DFT results

TiTa2 (I4/mmm)
functional: vdW-DF-C09
volume: 17 Å³/atom

Mn2FePtNiPd7 (Cm)
functional: r²SCAN
mean distance from Ni to its 12 nearest neighbours: 2.706 Å
mean distance from Pd to its 12 nearest neighbours: 2.730 Å